Simulation summary

crystal	space group	case	theory	remark	result
HZO	No. 7	substitutional Sc impurity at the Hf site complexed with a vacant O site (Sc_{Hf}–Va_{O}), O site, 2 Hf + 1 Zr neighbours at a mean 2.11 Å, net moment 0 μB at charge +1 and 1 μB at charge 0	hybrid DFT (HSE06)	the host also self-traps holes; such values missed their lab check	emission width at 0 K (hole capture at charge 0) 0.52 eV
splitting of surface-bound SiH3CH3 into adsorbed SiH2CH3 and one hydrogen adatom on the silicon-terminated (112) face of tetragonal WSi2 precovered with 18.5 tungsten atoms per square nanometer	-	1.24 nm² surface supercell	rev-vdW-DF2	this method missed its lab check on clean surfaces' barriers; an adsorbed state may be short-lived; it may split as it lands; the barrier may be far too high, as the path may not begin at the reactant's lowest pose; the layer is metastable; the barrier may be far too high, as the top wasn't joined to the reactant; no saddle, as the path falls straight to the products	energy of the proposed path's top above the adsorbed reactant 0.54 eV
reaction TiCl4* + Al* → TiCl3* + AlCl* on Al-terminated γ-TiAl(110) precovered with 17.5 Al per nm²	-	1.37 nm² surface supercell	r²SCAN+rVV10//rev-vdW-DF2	the same calculation in rev-vdW-DF2 missed its lab check on clean surfaces' barriers; the energy of spin polarization is rev-vdW-DF2's; the barrier may be too low, as DFT didn't follow the whole path; DFT didn't follow the whole path; the slab's lower magnetic state isn't used	activation barrier from the separately adsorbed reactants 0.40 eV
theta-alumina	-	substitutional Hf impurity at the Al site complexed with a substitutional Hf impurity at the Al site (Hf_{Al}–Hf_{Al}), ground-state configuration in each charge state	DFT (r2SCAN)	the supercell may bias an open shell's anisotropy; not checked against measurements	slope of the formation energy with tensile biaxial strain in the (001) plane (charge +1, Fermi level at the valence band top) -372 meV/%; slope of the formation energy with tensile strain under uniaxial stress along [100] (charge +1, Fermi level at the valence band top) -96 meV/%
tetragonal ruthenium dioxide	No. 136	C_{i} diffusion, fastest direction: [001], at 1 bar CH4 and 1 bar H2, dilute limit, compound formation neglected	RPBE + harmonic transition-state theory on rescaled r²SCAN geometries and vibrations	not checked against measurements; run without spin, though r2SCAN would give the crystal moments; one hop wasn't confirmed by a DFT saddle, so a barrier may be higher	log10 of the permeability in atoms/(m s) (100 °C) -35.7; log10 of the permeability in atoms/(m s) (400 °C) -7.8; log10 of the permeability in atoms/(m s) (800 °C) 5.4
alpha-quartz GeO2	P3121	Mg on Ge's site, in its lowest form at each charge	DFT (r2SCAN)	not checked against measurements	relaxation volume (charge -1, Fermi level at the valence band top) 7.0 Å³; relaxation volume (charge -1, Fermi level at the conduction band bottom) 0.4 Å³
hydroxylated monoclinic HfO2 (001) facet with 7.6 μ-OH groups per nm²	-	adsorbed product of the step O-Hf(NMe2)3* + H2O → O-Hf(NMe2)2(OH)* + HNMe2 (earlier: Hf(NMe2)4 binds at O-H and loses NMe2 as HNMe2), adsorbate coverage of 0.95 per nm²	r²SCAN on r²SCAN+rVV10 geometries	the product may have lower forms	shift of the vacuum level by the adsorbate (relative to the adsorbate-free surface) -0.37 eV
ligand exchange [WO2(C3H2O4)(OH)2]²⁻ + C3H4O4 → [WO2(C3H2O4)2]²⁻ + 2 H2O in water	-	ligand, in any protonation state: malonate	ωB97M-V/SMD//B3LYP-D4 with no outer waters	not checked against measurements, and ωB97M-V/SMD's mean absolute error on binding constants is 9.3 log units	log10 of the equilibrium constant at 25 °C 6.1; standard Gibbs energy of reaction at 25 °C -34.8 kJ/mol
one O atom on defective freestanding ML 1H-MoS2 (single S vacancy in the top plane)	-	at the penetration transition state	rev-vdW-DF2 on r²SCAN+rVV10 geometries	bonds of the sheet break open; the guest pulls one of the sheet's atoms from its place	net spin moment 2 μB
breaking of the silicon-oxygen (Si-O) bond of Si(CH2CH2CF3)(OH)2-OSiH3, a cluster model of a low-k film or a silane monolayer, by H3PO4 in water	-	associative attack at 1 molar etchant, with 3 more water molecules included explicitly	ωB97M-V/SMD//B3LYP-D4	this method missed its lab check; a lower path may exist	gas-phase electronic part of the Gibbs energy barrier at 25 °C -80.2 kJ/mol; continuum solvation part of the Gibbs energy barrier at 25 °C 89.3 kJ/mol; zero-point part of the Gibbs energy barrier at 25 °C 4.6 kJ/mol; thermal enthalpy part of the Gibbs energy barrier at 25 °C -3.6 kJ/mol; entropic (-TΔS) part of the Gibbs energy barrier at 25 °C 67.9 kJ/mol
amorphous-phase Ga2O3	-	reaction Ga-O + H2S → Ga-SH + H-O of one molecule with one Ga-O bond, averaged over 2 representative bonds	r²SCAN+rVV10	barely checked against measurements; a learned potential made the glass; probably about 0.2 eV too low, to judge by coupled cluster on molecules; the search is unsure in glasses with a metal; many such bonds gave no path; the molecule may have easier ways to react; at some sites the attacked bond doesn't fully break	transition-state energy (relative to the free gas and the empty glass) 2.29 eV
tetragonal P42/nmc Hf0.75Zr0.25O2 with Ti substituting 3.12% of the cations	-	zero external stress, random alloy modelled by one Hf23Zr8TiO64 SQS	r²SCAN+rVV10	-	mean Bader charge of Ti 2.32 e; mean Bader charge of Hf 2.74 e; mean Bader charge of Zr 2.70 e; mean Bader charge of O -1.36 e
α-cristobalite SiO2(101) with 4.9 single silanols per nm²	-	surface O atom (bonded to Si, and to Sb of the adsorbate; 0.4 Å below the adsorbate-free surface's top heavy atom) beside the adsorbed product of the step O-Sb(OEt)2* + H → O-Sb(OEt)(OCHMe)* + H2 (earlier: Sb(OEt)3 binds at O-H and loses OEt as EtOH), coverage 0.61 per nm²	PBEsol ΔSCF on r²SCAN+rVV10 geometries	its lab check passed, but had no case like this; the product may have lower forms; less sure, as electrons probably drifted into a level that the hole pulls down	core-level O 1s binding energy (from the vacuum level of the adsorbate-free surface, calibrated to one measured line) 537.10 eV; core-level O 1s binding-energy shift (relative to the substrate's own line) -0.84 eV
anatase titanium dioxide	No. 141	substitutional Bi impurity at the Ti site (Bi_{Ti}), charge 0, spin 1/2, about D2d symmetry, nucleus: Ti with 6 O at 1.93 to 1.97 Å, 3.17 Å from the atom with the most spin, mean of 4 alike	hybrid DFT (HSE06)	this charge is never the stable one	net d spin on the atom (in its PAW sphere) 0.012 electrons
[VO(C2H5O7P2)(OH)(H2O)2]²⁻ dissolved in water	-	octahedral, doublet, ligand bound by 2 phosphoryl O, protonated at alcohol O and phosphoryl O; ligand, in any protonation state: 1-hydroxyethane-1,1-diphosphonate	ωB97M-V/SMD//B3LYP-D4 with 12 explicit outer waters	-	total intrinsic atomic orbital charge on the outer waters -0.43 e
gallium vacancy in the vicinity of the interface between a pseudomorphic Al0.25Ga0.75N layer and GaN(0001)	-	in GaN, 6.2 Å from interface 1 (GaN (0001), Ga face, against Al0.25Ga0.75N), 4 N neighbours	hybrid DFT (HSE06)	one site in one model	net spin moment (charge state -3) 0.00 μB; shortest distance across the vacancy, N-N (charge state -3) 3.49 Å